Simulation summary

r2SCAN+U gives ferrosoferric oxide (space group Imma) a crystal density of 5.11 g/cm^3. In the lab, Fe3O4 (magnetite, Fd-3m) shows a density of 5100 kg/m³ (293 K). r2SCAN predicts that the (114) facet of titanium ruthenium beryllium silicide Ti2Ru4BeSi (space group I4_1/amd) has a surface energy γ of 2.62 J m-2. r2SCAN gives intermetallic Ni2CuAl (space group I4/mmm) a r2SCAN electron-phonon resistivity at 300 K in the lowest-resistivity direction of 2.69 uOhm cm, a maximum-to-minimum directional resistivity ratio from the r²SCAN functional of 2.15, a r2SCAN electron-phonon resistivity at 77 K in the Ziman approximation of 0.57 uOhm cm, a r2SCAN phonon-limited TCR at 300 K of 0.373 % per K, a Drude mean free time of electrons at 300 K from the r2SCAN functional of 30.9 fs and a r2SCAN plasma frequency of 6.15 eV. r2SCAN gives Fe7Te6 (space group Cmm2) a shear modulus of 19 GPa and a Young's modulus of 47 GPa. r2SCAN+rVV10 predicts that ScTa2S6 (space group P-31m) has a shear modulus of 30 GPa and a Young's modulus of 73 GPa. r2SCAN predicts that O5SiV2 (space group P-1) has a shear modulus of 86 GPa and a Young's modulus of 219 GPa. HSE06 predicts that BeGeN2 (space group Pmc2_1) has a calculated bandgap of 4.83 eV. r2SCAN+rVV10 predicts that the sodium iron aluminum hydride NaFeAlH6 (space group P4_2/mmc) has a formation enthalpy of 0.00 eV per atom.